Crystal; Symmetry; System; Functional; Remark; Result
gas-phase dissociative ionization e⁻ + SeCl(NHtBu) → Se(NHtBu)⁺ + Cl + 2 e⁻; -; -; r²SCAN-D4//ωB97X-D3(BJ); not checked against measurements; thermochemical onset at 0 K 10.33 eV
OH-terminated amorphous SiO₂ (4.1 OH nm⁻²); -; "band of the Si-O stretch of OH bonded to Si (the lower in wavenumber of 2 such; one mode per cell) at the reacting site before the step O-H* + O-Si(nPr)Cl2* → (O)2Si(nPr)Cl* + HCl (earlier: Si(nPr)Cl3 binds at O-H and loses Cl as HCl), lateral cell size 1.5 nm²"; DFT-PBEsol; "not checked against measurements; one small patch, and a learned potential made the glass; rough, from few k-points"; IR intensity per cell summed over both in-plane directions 340 km/mol
NiAl (CsCl-type) Σ7(321)[1̄11] STGB with Ti substituted for Al; -; GB solute coverage = 3.26 atoms nm⁻²; r²SCAN + Landauer transport; "this method missed its lab check on pure metals' clean boundaries; may not be converged"; "additional specific resistance due to the solute 0.337 fΩ m²; resistance–area product (RA) 1.08 fΩ m²; mean electron reflection probability 52.9 %; Landauer conductance per unit area 0.4921 ×10¹⁵ S/m²"
α-AlF3(01-12) at its sixfold site; -; reaction Al* + 3 F* + HI(g) → Al vacancy + AlF2I(g) + HF(g) at a top Al atom (originally bonded to 6 F), 1.92 nm² cell; rev-vdW-DF2//r²SCAN+rVV10; r2SCAN+rVV10 missed its lab check on which materials etch; overall reaction energy, normalized per atom removed 5.16 eV
a-InGaO (In:Ga = 2:1); -; "O atom (bonded to 3 In and 1 Ga; 3.09 Å from the defect) at an O vacancy (charge 0; the missing O was bonded to 2 In and 1 Ga; nearest metals In at 1.6 Å, Ga at 1.7 Å, In at 2.6 Å, In at 3.3 Å and In at 3.6 Å)"; LAK on r²SCAN geometries; "such values missed their lab check; a learned potential made the glass; the sign means little, as η is near 1"; NQCC C_Q for ¹⁷O 2.13 MHz
reaction ScI3* + Al* → ScI2* + AlI* on Al/Sc-terminated Al3Sc(111) precovered with 16.4 Al per nm²; -; simulation cell of 1.16 nm² in the surface plane; harmonic transition-state theory on r²SCAN+rVV10//rev-vdW-DF2; "the same calculation in rev-vdW-DF2 missed its lab check on clean surfaces' barriers; the surface itself rearranges; the layer rearranges into a lower form than its reference; an adsorbed state may be short-lived; a lower minimum lies just before the saddle; may be too fast, as any rise to the separated fragments isn't counted"; "200 °C forward rate constant per site at unit coverages, log10(k/s⁻¹) 6.6; 300 °C forward rate constant per site at unit coverages, log10(k/s⁻¹) 7.6; 400 °C forward rate constant per site at unit coverages, log10(k/s⁻¹) 8.3"
a-ZrO₂ on a-Al₂O₃; -; "O atom (bonded to 3 Zr at 2.02 to 2.12 Å; 2.7 Å from the defect's centre; 4.3 Å into the amorphous ZrO2 from the interface) at an O vacancy (charge +1; spin moment 1 μB; 5.6 Å into the amorphous ZrO2 from the interface) in a stack"; DFT-HSE06; "one small model of the interface; includes a wider rearrangement of the stack"; IAO partial charge on O in the ground state -0.76 e
Cl_O-doped TiO₂ anatase (I41/amd) at 3.12% O-site occupancy (1.8×10^21 cm^-3); -; periodic neutral doping, host r2SCAN lattice, single mirror plane at the site, without spin-orbit coupling; LAK on r²SCAN geometries; not checked against measurements; "relative band velocity at E_F (doped/undoped, with the dopant-array band-folding correction) 0.82; spectral weight of the unfolded band at the Fermi surface 86 %; Cl-projected weight of the band at E_F 0.3 %; band weight on replaced host atom (undoped, at FS) 0.1 %"
diplatinum silicide; #139; suspended (112)-oriented film, 0.61 nm in thickness,, 3-monolayer film, J ∥ [11̄0], 300 K; RPBE on rescaled r²SCAN geometries; not checked against measurements; "width-normalized ballistic conductance at ΔE_F = -0.2 eV 2.59 G₀/nm; width-normalized ballistic conductance at ΔE_F = -0.1 eV 2.57 G₀/nm; width-normalized ballistic conductance at ΔE_F = +0.1 eV 2.62 G₀/nm; width-normalized ballistic conductance at ΔE_F = +0.2 eV 3.06 G₀/nm"
anatase titanium dioxide; #141; (N_O + N_O) complex, charge -1, spin 1/2, about C1 symmetry, nucleus: O with 3 Ti at 1.89 to 2.02 Å, 2.8 Å from the atom with the most spin; DFT-HSE06; this charge is never the stable one; "isotropic ¹⁷O hyperfine constant A_iso -9.07 MHz; electron–nuclear dipolar coupling constant T for ¹⁷O (A∥ = A_iso + 2T) -3.47 MHz; C_Q(¹⁷O) -0.96 MHz; nuclear quadrupole coupling asymmetry η 0.54; local spin population from Voronoi analysis 0.020 electrons; integrated s spin density inside the atomic PAW sphere 0.001 electrons"
amorphous indium gallium zinc oxide with an atomic ratio of In:Ga:Zn = 1:4:1; -; "metal with the most spin at an O vacancy holding one H (charge 0; with one electron trapped on metals)"; DFT-r2SCAN; "not checked against measurements; a learned potential made the glass; this method's Ga and In couplings were 30 to 70% too small in two measured radicals; the isotropic part lacks core polarization; such forms are almost never the stable ones; some sites may ionize in a larger cell; some sites have a separate and much higher structure than the next lower charge's"; isotropic ⁶⁹Ga hyperfine coupling (mean over the 4 sites where it's bonded to 4 O) 2618 MHz
amorphous InGaZnO₄ generated with a cooling rate of 270 K/ps; -; mean spectrum of 8 random O atoms, sample 8, generated by quenching, no defect introduced, smeared by 1 eV, energy axis anchored to the peak position measured for ZnO; LAK with a full core hole on r²SCAN geometries; "not checked against measurements; a learned potential made the glass"; "O K-edge absorption intensity at the top of peak 1 of 2 (as a cross section) 0.94 Mb; O K-edge XAS peak cross-section (peak 2 of 2) 0.72 Mb"
molybdenum; #229; (100) cleavage through a layer of substitutional Al on Mo sites, 2.52 Al atoms/nm² (1 per 4 primitive surface cells), charge-neutral supercell, cleaved between atomic layers 1.58 Å apart, Al on the relaxed cleavage surface; DFT-r2SCAN; r2SCAN probably overstates the clean faces' magnetism; "net Bader charge of aluminum 0.42 e; shortest aluminum-molybdenum distance 2.72 angstrom; height of aluminum relative to the outermost substrate atom 0.17 angstrom"
OH-terminated amorphous Ta₂O₅ (4.7 OH/nm²); -; "reaction O-H* + O-AlMe(OiPr)* → (O)2Al(OiPr)* + CH4 (later ligand exchange; following O-H* + AlMe2(OiPr) → O-AlMe(OiPr)* + CH4; the grafted Al is bonded to one O and one OH of the surface), 1.27 nm² slab cell"; r²SCAN+rVV10; "may be largely strain; one patch of a glass that a learned potential made"; ΔE_ZPE of the reaction, with the products at infinite separation -0.03 eV
β-silicon carbide; -; (C_Si + Vac_Si) complex, 3C polytype, charge -1, spin 3/2, about Cs symmetry, nucleus: Si with 4 C at 1.83 to 1.91 Å, 5.13 Å from the atom with the most spin; r²SCAN on HSE06 geometries; the isotropic part lacks core polarization; "²⁹Si isotropic hf coupling (A_xx + A_yy + A_zz)/3 8.33 MHz; axial spin-dipolar term b of the ²⁹Si A-tensor (A∥ = a_iso + 2b) 0.10 MHz"
gas-phase formation of Zn(NH₂)₂ and C₂H₆ from Zn(C₂H₅)(NH₂) and NH₃ by protonolysis; -; -; ωB97X-D3(BJ); -; "r(Zn–N) for the bond formed in the first product 1.81 angstrom; Mayer bond order (MBO) of the newly formed Zn–N bond in the first product 1.06; Hirshfeld partial charge on the Zn atom of the first product 0.53 e; new H–C bond length in the second product 1.10 angstrom; Mayer bond index for the H-C bond formed in the second product 0.98"
Zn on Ru's site in amorphous Ru70Ta30; -; mean over sites; DFT-r2SCAN; "this method missed its lab check; a learned potential made the glass; sites were chosen for an easy hop of the host's atom"; vacancy-assisted diffusion activation energy measured from the Ru self-diffusion value (difference of migration barriers, less the binding to the vacancy) -0.46 eV
C; Fd-3m; Na on C's site, charge -2, spin 1/2, about C3v symmetry, nucleus: Na with 12 C at 1.86 to 2.57 Å, part of the defect, 1.86 Å from the atom with the most spin; PBEsol on HSE06 geometries; not a gapped ground state in this method; "²³Na quadrupolar coupling constant C_Q 0.91 MHz; local spin population from Voronoi analysis 0.055 electrons"
amorphous In-Ga-Zn oxide (In:Ga:Zn = 5:1:3); -; "In atom (neighbours O at 2.02, 2.07, 2.26 and 2.27 Å; H at 1.79 Å; nearest metal Zn at 3.31 Å; 1.79 Å from the defect) at an O vacancy holding two H (charge +2; as one H on metal and a hydroxyl; the missing O was bonded to 2 In, 1 Ga and 1 Zn; nearest metals In at 2.2 Å, Zn at 2.2 Å, In at 2.3 Å, Ga at 2.3 Å and In at 3.4 Å)"; HSE06 ΔSCF on r²SCAN geometries; "not checked against measurements; a learned potential made the glass; without the cell's charged background, about 0.2 eV higher per unit of positive charge"; indium 3d core-level binding energy minus its mean value in the film without defects 0.20 eV
Er-doped antipolar orthorhombic Pbca ZrO₂ with 6.25% Er on the cation sites and 1.56% charge-compensating O vacancies on the O sites; -; +2% biaxial strain relative to the polar phase's (001) plane, lowest-energy orientation for this phase, one Zr₃₀Er₂O₆₃ SQS cell; DFT (LDA); not checked against measurements; relative energy with respect to the ferroelectric Pca2_1 film -20.3 meV per formula unit
added In atom in a-CaMgSi₂O₆; -; average of the lowest-energy sites of the cells; DFT-r2SCAN; "not checked against measurements; a learned potential made the glass"; "E(+3/+1) - E_VBM 2.07 eV; E(+1/0) - E_VBM 4.10 eV"
amorphous indium gallium zinc oxide with an atomic ratio of In:Ga:Zn = 4:2:3; -; "In atom (neighbours O at 2.09, 2.11, 2.13 and 2.14 Å; nearest metal Zn at 3.11 Å; 2.34 Å from the defect) at an O vacancy (charge +2; the missing O was bonded to 1 In, 1 Ga and 1 Zn; nearest metals In at 2.3 Å, Zn at 2.7 Å, Zn at 2.7 Å, Ga at 3.2 Å and Ga at 3.4 Å)"; DFT-r2SCAN; "not checked against measurements; a learned potential made the glass; includes a lasting rearrangement of the glass; without the cell's charged background, about 0.2 eV higher per unit of positive charge; with the core hole its sign may differ"; "initial-state In 1s core-level shift (CLS) from the mean In binding energy in the defect-free film 0.81 eV; initial-state ΔBE(In 1s) vs. the same atom without the defect 0.43 eV"
SiCN etching by aqueous HF₂⁻ plus NH₄⁺ (cluster Si(CH₃)₂(NH₂)-NHSiH₃, Si-N bond broken); -; 3 additional explicit water molecules, 1 M preassociated etchant, associative pathway; ωB97M-V/SMD//B3LYP-D4; this method missed its lab check; "relative Gibbs energy of the pre-reactive complex (25 °C, separated reactants as zero) 6.4 kJ mol⁻¹; ΔG of TS1 for Si-F bond formation at 25 °C with respect to the separate reactants 28.0 kJ mol⁻¹; relative free energy ΔG of the adduct IM1 at 25 °C (separated reactants taken as zero) -17.8 kJ mol⁻¹; ΔG of the second intermediate vs. separated reactants (adduct, 25 °C) 13.0 kJ mol⁻¹; TS3 free energy vs. free reactants (Si-N bond rupture, 25 °C) 15.3 kJ mol⁻¹; Gibbs free energy of the product complex relative to the separated reactants at 25 °C -13.6 kJ mol⁻¹"
clean Ta(110); -; "Cl atom (in BCl2; bonded to B, and to 3 Ta of the surface) of the adsorbed product of the step BCl3 → BCl2* + Cl*, θ = 0.81 nm⁻²"; PBEsol ΔSCF on r²SCAN+rVV10 geometries; "its lab check passed, but had no case like this; the product may have lower forms"; BE(Cl 2p3/2) relative to the Fermi edge with single-line experimental calibration 200.22 eV
amorphous In-Ga oxide (In:Ga = 1:2); -; "O atom (bonded to 2 In and 1 Ga; 3.03 Å from the defect) at interstitial H (charge -1; as H on metal; nearest metals Ga at 1.6 Å, In at 2.5 Å, Ga at 2.7 Å, Ga at 2.8 Å and In at 3.5 Å)"; DFT-r2SCAN; "not checked against measurements; a learned potential made the glass; usually not the lowest form at this charge; includes a lasting rearrangement of the glass; without the cell's charged background, about 0.2 eV higher per unit of positive charge; with the core hole its sign may differ"; "initial-state O 1s core-level shift (CLS) from the mean O binding energy in the defect-free film -0.91 eV; initial-state ΔBE(O 1s) vs. the same atom without the defect -0.02 eV"
luzonite Ga₀.₇₅Al₀.₂₅As; #215; Re_Al center, ordered alloy; DFT-r2SCAN; the spin is unsure; "unpaired electron number in the q = +2 state 2; unpaired electron number in the q = +1 state 1; unpaired electron number in the q = 0 state 0.0; unpaired electron number in the q = -1 state 1; on-site magnetic moment of Re in the +2 charge state, integrated over the PAW sphere 1.44 Bohr magnetons; on-site magnetic moment of Re in the +1 charge state, integrated over the PAW sphere 0.74 Bohr magnetons"
clean Ir(111); -; "band of the skeletal bend at C bonded to three C and Pt (mixed with the skeletal bend at Ir bonded to C and 9 Ir; skeletal bend at CH bonded to two C, Ir and Pt; the highest in wavenumber of 3 such; one mode per cell) at the reacting site after the step Pt(MeCp)Me3 → C9H15Pt* + H* (Pt(MeCp)Me3 dissociates at a C-H bond of the ring's methyl), lateral cell size 1.0 nm²"; DFT-PBEsol; "such values missed their lab check in r2SCAN+rVV10; the product may have lower forms"; band position (harmonic approximation) 623 1/cm
am-Ga₂O₃; -; "Ga atom (neighbours O at 1.85, 1.89 and 1.95 Å; H at 1.67 Å; nearest metal Ga at 2.95 Å; 1.52 Å from the defect) at an O vacancy holding one H (charge 0; as H on metal; the missing O was bonded to 3 Ga; nearest metals Ga at 1.5 Å, Ga at 1.7 Å, Ga at 2.7 Å, Ga at 2.8 Å and Ga at 3.4 Å)"; DFT-r2SCAN; "not checked against measurements; a learned potential made the glass; this method's Ga and In couplings were 30 to 70% too small in two measured radicals; the isotropic part lacks core polarization; this form is never the stable one in HSE06"; "isotropic average Tr(A)/3 of the ⁶⁹Ga hyperfine tensor 31.4 MHz; smallest-magnitude principal value of the ⁶⁹Ga hyperfine tensor 3.8 MHz; principal ⁶⁹Ga hyperfine coupling constant of intermediate magnitude 9.5 MHz; largest-magnitude principal value of the ⁶⁹Ga hyperfine tensor 81.0 MHz"
bare (100)-oriented germanium surface with asymmetric dimers in a primitive (2×2) pattern; -; "Si atom (in Cl2Si; bonded to 2 Cl, and to 2 Ge of the surface) of the adsorbed product of the step SiCl3* → SiCl2* + Cl* (earlier: Si2Cl6 dissociates at its bond to SiCl3; SiCl3 = trichlorosilyl), θ = 0.78 nm⁻²"; r²SCAN ΔSCF on r²SCAN+rVV10 geometries; "not checked against measurements; the product may have lower forms"; "Si 2p3/2 binding energy shift relative to Si bonded to 3 Cl and Si in gas-phase Si₂Cl₆ -3.27 eV; Si 2p3/2 chemical shift in the initial-state approximation, referenced to silicon bonded to 3 Cl and one Si in the free Si₂Cl₆ molecule -0.81 eV; core-hole screening contribution to the Si 2p3/2 binding energy shift with respect to Si bound to 3 Cl and another Si in gaseous Si₂Cl₆ -2.46 eV"
gaseous ReS3; -; name: rhenium trisulfide; binary-encounter-Bethe (BEB) theory on G0W0 levels//ωB97X-D3(BJ); not checked against measurements; "total cross section for ionization by electron impact at 10 eV 0.122 Å²; total cross section for ionization by electron impact at 12 eV 1.30 Å²; total cross section for ionization by electron impact at 15 eV 4.26 Å²; total cross section for ionization by electron impact at 20 eV 8.44 Å²; total cross section for ionization by electron impact at 30 eV 13.5 Å²; total cross section for ionization by electron impact at 50 eV 16.7 Å²"
SiH(NMe2)3 adsorbed on hydroxylated rutile SnO2(110), with 4.7 terminal OH and 4.7 bridging OH per nm²; -; coverage 0.78 per nm², reacted: its Si on 1 O, rearranged, and in the adsorbate 1 Si-H bond opened and 1 N-H bond formed; RPBE-D3//r²SCAN+rVV10; "not checked against measurements; electrons probably enter the slab's conduction band, so it's sensitive to the cell and method; depends on the slab's thickness; other products may be lower"; energy of reactive adsorption from the gas phase, negative for exothermic adsorption -1.66 eV
ZrO₂(1̄11) (monoclinic, hydroxylated, bridging OH at 4.5 nm⁻²); -; "C atom (bonded to 3 H and C; one of 4 alike) of intact adsorbed Si(OEt)4, θ = 0.75 nm⁻²"; HSE06 ΔSCF on r²SCAN+rVV10 geometries; "its lab check passed, but had no case like this; a bond of the surface opens"; BE(C 1s) relative to E_vac of the surface prior to adsorption (single-line experimental calibration) 290.00 eV